DFT results

Q: What does Boltzmann equation in r²SCAN give for alpha-strontium aluminate (temperature: 600)?
A: The average lattice thermal conductivity at 600 K (r2SCAN) is 1.86 W/mK, the 600 K lattice thermal conductivity (LTC) in the lowest-κ direction from r2SCAN Boltzmann transport calculations is 1.71 W/mK, the ratio of largest to smallest principal lattice thermal conductivity at 600 K from the phonon Boltzmann equation at the r²SCAN level is 1.14, the average frequency-normalised phonon linewidth at 600 K (Boltzmann transport, r2SCAN) is 4.70 % and the ratio of coherence conductivity κ$_c$ to total lattice thermal conductivity κ$_L$ at 600 K (BTE with the r2SCAN functional) is 45.00 %.

Task: estimate the Boltzmann equation in r²SCAN result for ThSiO4 (space group P21/c) (temperature: 600).
Answer: average lattice thermal conductivity at 600 K (r2SCAN) 2.2 W/mK, 600 K lattice thermal conductivity (LTC) in the lowest-κ direction from r2SCAN Boltzmann transport calculations 1.96 W/mK, ratio of largest to smallest principal lattice thermal conductivity at 600 K from the phonon Boltzmann equation at the r²SCAN level 1.32, average frequency-normalised phonon linewidth at 600 K (Boltzmann transport, r2SCAN) 3.90 % and ratio of coherence conductivity κ$_c$ to total lattice thermal conductivity κ$_L$ at 600 K (BTE with the r2SCAN functional) 26.00 %